Computed values

As2 Cu1 Y2(112̄0) slab (P6₃/mmc, #194), t_film = 4.1 Å by PET-MAD-S 1.6 (machine-learned potential) -> surface energy 1.18 J m⁻²
Ca1 Ir1 Sr2(010) slab (Pnma, #62), t_film = 4.8 Å by vdW-DF3-opt1 -> calculated band gap 0.00 eV
Zr2InAl (P4/mmm), Cd substituting for Al, 1 in 8 by r2SCAN meta-GGA -> a 3.081 Å, cell length c 8.728 Å, average of the 12 shortest interatomic distances from the doping site 3.036 Å, relative change in volume per atom 0.686 %
Tb2B2C3 (Cmmm), (100) surface, 5.0 Å film by GGA-PBEsol -> surface energy 1.81 J m⁻²
KP (P212121), (100) surface, 12.0 Å film by r2SCAN meta-GGA -> surface energy 0.45 J m⁻²
Ge1 In1 Te3 (P3̄1m, #162), Bi atom occupying a Te lattice site (Bi_Te), 5.56% Bi doping by HSE06+D3(BJ) -> calculated largest energy gap near the Fermi level 0.287 eV, calculated gap between the highest occupied and lowest unoccupied levels 0.000 eV
ThCo2P2 (P4/nmm), (100) surface, 6.0 Å film by r2SCAN meta-GGA -> net magnetic moment μ 0.10 Bohr magnetons per atom
La2Pd4AgSi3 (P-4m2), Sb substituting for Si (4-fold site), 1 in 12 by r2SCAN meta-GGA -> a 4.348 Å, cell length c 10.19 Å, average of the 4 shortest interatomic distances from the doping site 2.806 Å, relative change in volume per atom 1.218 %
Hf2 O11 Pb4 Se1 Ti2 (P1, #1), two widely spaced dopants by HSE06 hybrid DFT -> shortest Se–Se distance 4.841 Å
As4 Ga3 In3 P2 (P1, #1), neutral vacant As site (Va_As) (site 3 of 4), 24 atoms per supercell, pure elements as reference by r2SCAN meta-GGA -> defect formation energy 2.40 eV
Bi4 Pt2 Rh1(001) slab (C2/m, #12), t_film = 6.1 Å by GGA-PBEsol -> calculated band gap 0.00 eV
Ir3 La2 Ru1(101̄0) slab (P6₃/mmc, #194), t_film = 4.7 Å by HSE06 hybrid DFT (remark: doubtful: it includes the strain energy of another functional's geometry) -> surface energy 1.60 J m⁻²
Co1 Fe3 Ta4 V4 (P4/nbm, #125) by HSE12 (remark: doubtful: the cell isn't fully relaxed) -> volume per atom 14.0 Å3/atom
Au2 Nb3 (I4/mmm, #139), W atom occupying a Nb lattice site (W_Nb) (next to 2 Au and 12 Nb), 3.7% W doping by r2SCAN meta-GGA -> a 3.396 Å, cell length c 15.29 Å, average of the 14 shortest interatomic distances from the doping site 3.018 Å, relative change in volume per atom -0.319 %
Hg4 Se1 Te4 Zn1 (I4̄, #82), neutral Te self-interstitial (Teᵢ), 30 atoms per supercell, pure elements as reference by GGA-PBEsol -> defect formation energy 1.58 eV
Cu2 Pt3 W1 (P4/mmm, #123) by EAM (force field) (remark: doubtful: it relaxed to a cell whose proportions differ from the given one's by over 8%) -> volume per atom 14.1 Å3/atom
Be1 Br3 Cs1(010) slab (Cmc2₁, #36), t_film = 21.4 Å by r2SCAN meta-GGA (remark: doubtful: the cells may differ in a second way, such as a distortion that only some of them made, so their differences needn't come from the stated change) -> ionization potential 6.67 eV
Ba3In2Bi2Sb2 (Cm) by HSE06 hybrid DFT -> calculated band gap 0.00 eV
Au2 Bi1 In2 Sn1 (R3m, #160) by r²SCAN+SOC (remark: doubtful: it includes the strain energy of another functional's geometry) -> formation energy per atom -0.14 eV/atom
Ac1 Na1 Te2(112̄0) slab (R3̄m, #166), t_film = 7.1 Å by GGA-PBEsol -> conduction band minimum below the vacuum level 3.01 eV
V3Cr (P4/mmm), (110) surface, 8.2 Å film by HSE06 hybrid DFT (remark: doubtful: it includes the strain energy of another functional's geometry) -> surface energy 2.79 J m⁻²
Ag1 Ga2 Sc8(110) slab (C2/m, #12), t_film = 8.9 Å by DFT-LDA (remark: doubtful: it includes the strain energy of another functional's geometry) -> surface energy 1.52 J m⁻²
Ba2 Bi2 Sn1 (P4/mbm, #127) by HSE06 hybrid DFT (remark: doubtful) -> average DOS within approximately ±0.2 eV of the Fermi level 0.384 states/eV per atom
Co2 Fe2 Ni2 Pd1 Pt1 (P2/m, #10) by EAM (force field) -> volume per atom 12.0 Å3/atom